First-principles data

We ran LDA on GaNi2P (P21/c, no. 14) and found that its computed energy gap is 0.00 eV.
We ran CAM-B3LYP on Na2MgCoF6 (R3) and found that its computed energy gap is 8.71 eV.
When the (100) surface of CdHg2Se2Te (Cmc21) (19.8 Å film) is calculated with vdW-DF2, the computed energy gap is 0.21 eV.
When a (001) surface slab of Ga5NiIr6 (~13 Å slab cut parallel to {110} of the cubic parent structure, with In occupying the outermost Ga sites) is calculated with HSE06, the computed energy gap is 0.00 eV.
When the Cd3STe2 (11-20) surface (P3m1, no. 156) (t_film = 4.4 Å) is calculated with HSE06, the computed energy gap is 2.85 eV.
When the Bi2Sb2Te3 (11-20) surface (R-3m, no. 166) (t_film = 8.7 Å) is calculated with PBEsol, the computed energy gap is 0.18 eV.
We ran r2SCAN+D3(BJ) on PdPt5S12 (C2/m, no. 12) and found that its computed energy gap is 0.84 eV.
When the AlTaN2 (11-20) surface (P3m1, no. 156) (t_film = 6.2 Å) is calculated with HSE06, the computed energy gap is 1.05 eV.